Computed values

r2SCAN with HSE06 band edges predicts that a Mg vacancy (V_{Mg}) in orthorhombic GaMg2PN4 (Pmn21) has a double acceptor level (−/2−) above E_v of 1.91 eV and a double acceptor level (−/2−) below E_c of 2.14 eV.
r2SCAN+rVV10 predicts that the tetragonal GaScAg2Se4(101) surface (I-4) (Ag-terminated, with Se beneath and, on the other side, Se-terminated, with Ga beneath) has a mean surface energy γ of 0.45 J/m2 and an azimuthally averaged mean surface stress (tensile > 0) of 0.2 N/m.
HSE06 predicts that S on O's site in Au2O(SeO3)2 (Pba2) (site 2a at 0 0 0.69) has a double donor level (2+/+) above E_v of 0.49 eV, a double donor level (2+/+) below E_c of 2.51 eV, a donor level (+/0) above E_v of 0.65 eV and a donor level (+/0) below E_c of 2.35 eV.
r2SCAN+rVV10 with HSE06 band edges gives a P vacancy (V_{P}) in InP (indium monophosphide) (defect formation energy minimized over growth conditions) (remark: further charges may be stable) an E_form at the VBM (q = +1) of 1.29 eV, an E_form at the VBM (q = 0) of 2.31 eV, an E_form at the VBM (q = -1) of 3.19 eV, an E_form at the VBM (q = -2) of 4.94 eV and an E_form at the VBM (q = -3) of 6.69 eV.
r²SCAN predicts that the orthorhombic TlCs(001) surface (Fddd) (Cs-terminated, with Cs and 2 Tl beneath) has an out-of-plane displacement of outer cesium atoms (positive away from the slab centre) of -0.31 Å.
r2SCAN+rVV10 with HSE06 band edges gives C vacancy in C12H10CdN2O8 (P2/c) (site 4g at 0.44 0.29 0.53, in equilibrium with the phases into which the crystal would decompose) an E_form at the VBM (q = 0) of 0.51 eV and an E_form at the VBM (q = -1) of 4.24 eV.
r2SCAN with HSE06 band edges gives a N dopant on an O site (N_{O}) in trigonal SrGeTeO6 (P312) a triple donor level (3+/2+) above E_v of 0.49 eV, a triple donor level (3+/2+) below E_c of 4.64 eV, an acceptor level (0/−) above E_v of 3.14 eV and an acceptor level (0/−) below E_c of 1.99 eV.
HSE06 gives the Zn–Co complex (Zn_{Si}–Co_{i}) in Si (elemental silicon) a donor level (+/0) above E_v of 0.07 eV, a donor level (+/0) below E_c of 1.07 eV, an acceptor level (0/−) above E_v of 0.37 eV and an acceptor level (0/−) below E_c of 0.77 eV.
r²SCAN predicts that the hexagonal SnAuNd(0001) surface (P63mc) (terminated by a half layer of Nd, with Au beneath and, on the other side, terminated by a half layer of Nd, with Sn beneath) has a mean surface energy γ of 1.22 J/m2 and an azimuthally averaged mean surface stress (tensile > 0) of 0.7 N/m.
r²SCAN gives S on O's site next to interstitial Li in β-Ga2O3 (C2/m) (remark: S_O–Li_i(+5) may not be converged) a transition level (5+/3+) above E_v of -0.06 eV.
r²SCAN predicts that the B1 aluminium nitride(110) surface (AlN-terminated, with AlN beneath) has an E − E_VBM of occupied surface states of 0.78 eV, an unoccupied surface-state depth (E_c − E_ss) of 3.06 eV and a mean tensile surface stress (τ_11 + τ_22)/2 of 1.1 N/m.
r2SCAN with HSE06 band edges gives an I dopant on a Se site (I_{Se}) in ternary skutterudite Rh2Ge3Se3 (R-3) (18f position, fractional coordinates 0.02, 0.19, 0.33, synthesis conditions most favouring the defect) an E_form at the VBM (q = +1) of 1.66 eV and an E_form at the VBM (q = 0) of 2.60 eV.